Simulation summary

- VCr, slab model of the (010) surface, ≈10-Å-thick layer, film plane {110} in the underlying cubic frame, outermost Cr exchanged for Fe: TM work function Φ 4.75 eV
- Sr₄CaZn [P4/mmm], (110) slab, thickness t = 11.1 Å: v2-sregTM work function Φ 2.71 eV
- Nb₂Se, 2D slab: r²SCAN work function Φ 4.01 eV
- Zr₂Ni₃CuGa₂ [P3m1], (112̄0) slab, thickness t = 4.1 Å: r2SCAN+rVV10 work function Φ 4.38 eV
- CrIr5 [Cmmm], (010) surface, 17.0 Å film: HSE (remark: doubtful) work function Φ 5.42 eV
- Au2InSn, (100) film, about 8 Å thick ({11-20} on the underlying hexagonal axes), with Sb for the outermost In: GGA-PBEsol work function Φ 4.62 eV
- Ta [Im-3m], (001) surface, 4.9 Å film: GGA-PBEsol work function Φ 3.83 eV [observed: work function 4.15 eV (single crystal, (001) face)]
- Co₃PdNi₆ [P2₁/m], (010) slab, thickness t = 3.5 Å: HISS (remark: doubtful) work function Φ 4.50 eV
- Sc₃Ru₂Al [P4/mmm], (101) slab, thickness t = 12.3 Å: GGA-PBEsol work function Φ 3.80 eV
- Pt₈Te [I4/mmm], (001) slab, thickness t = 4.0 Å: r²SCAN work function Φ 5.37 eV
- BaPtBi [P63/mmc], (11-20) surface, 9.4 Å film: v2-sregTM work function Φ 3.59 eV
- ZrAuCu [P6̄m2], (112̄0) slab, thickness t = 6.7 Å: GGA-PBEsol work function Φ 4.52 eV